{"compound": "MgCdSSe", "space_group": "Pmn21", "system": "(100) surface, 8.3 Å film", "method": "r²SCAN+rVV10", "electron affinity [eV]": 3.67}
{"compound": "Rb2NbI6", "space_group": "Fm-3m", "method": "PET-OMAD-S (machine-learned potential)", "bulk modulus [GPa]": 13}
{"compound": "CsCl-type RhIn", "space_group": "#221", "system": "Ni_Rh center, 25% Ni", "method": "MS2", "density of states within about 0.4 eV of the Fermi level [states/eV per atom]": 0.558}
{"compound": "Rb2OsCl4Br2", "space_group": "I4/mmm", "method": "LDA", "remark": "doubtful: it includes the strain energy of another functional's geometry", "formation energy [eV/atom]": -1.30}
{"compound": "Hf6CN", "space_group": "#149", "method": "SevenNet-l3i5 (machine-learned potential)", "elastic Debye temperature [K]": 233.4}
{"compound": "SnSi5C2Ge4", "space_group": "#1", "system": "Sn_Ge^0 center (site 2 of 4), 24-atom cell", "method": "GFN1-xTB (tight binding)", "remark": "doubtful: the cells may differ in a second way, such as a distortion that only some of them made, so their differences needn't come from the stated change", "density of states within about 0.4 eV of the Fermi level [states/eV per atom]": 0.247}
{"compound": "Sc4PtNi3(11-20) surface", "space_group": "#166", "system": "8.9 Å film", "method": "r2SCAN", "remark": "doubtful", "density of states within about 0.2 eV of the Fermi level [states/eV per atom]": 0.530}
{"compound": "Ta", "space_group": "P63/mmc", "method": "r²SCAN+D3(BJ)+SOC", "density of states within about 0.4 eV of the Fermi level [states/eV per atom]": 0.682}
{"compound": "LaH2I", "space_group": "R-3m", "system": "sheet, 1 layer", "method": "optB88-vdW", "ionization potential [eV]": 5.91}
{"compound": "Zr2ZnAl(100) surface", "space_group": "#139", "system": "4.3 Å film", "method": "HSE06", "remark": "doubtful: it includes the strain energy of another functional's geometry", "surface energy [J/m2]": 1.72}
{"compound": "Mg3Au2Zn", "space_group": "#123", "method": "SevenNet-0 (machine-learned potential)", "volume [Å³/atom]": 18.0}
{"compound": "SrLa3Zn2(101) surface", "space_group": "#123", "system": "10.9 Å film", "method": "r2SCAN", "density of states within about 0.2 eV of the Fermi level [states/eV per atom]": 1.206}
{"compound": "Pt2Si", "space_group": "#157", "system": "Cr_Si center (site 1 of 2), 1 in 9", "method": "HSEsol", "density of states within about 0.4 eV of the Fermi level [states/eV per atom]": 0.205, "spin polarisation near the Fermi level [%]": 10.76, "net spin moment of the cell [μB]": 3.141, "largest spin moment on one atom [μB]": 3.045}
{"compound": "TlCNS", "space_group": "Pbcm", "method": "HSE06", "theoretical smallest direct gap [eV]": 3.081}
{"compound": "CaZr2Pd9", "space_group": "#123", "method": "HISS", "density of states within about 0.4 eV of the Fermi level [states/eV per atom]": 0.200}
{"compound": "famatinite Cu3SbS4", "space_group": "#121", "system": "Se_Sb center, 1 in 4", "method": "PET-MAD-S 1.6 (machine-learned potential)", "substitution energy [eV]": 1.59}